First-principles data

Formula & Symmetry & System & Theory & Volume per atom [Å³ per atom] \\
\hline
VCu₂Ge & No. 139 & under uniaxial strain of +1% in the [110] direction & SevenNet-0 (machine-learned potential) & 13 \\
Ge₅Si₁₀C & No. 156 & - & GFN1-xTB (tight binding) & 21 \\
V₈CrFe₃ & No. 12 & - & MACE-MPA-0 (machine-learned potential) & 13 \\
Li₄OBr₂ & No. 139 & +1% (110) biaxial strain & HSE & 15 \\